Computed values

- Rb2PtAs2 [Cmcm]: r2SCAN formation energy from the elements -0.62 eV atom⁻¹
- TiP-type HfAs: r2SCAN+rVV10 formation energy from the elements -1.17 eV atom⁻¹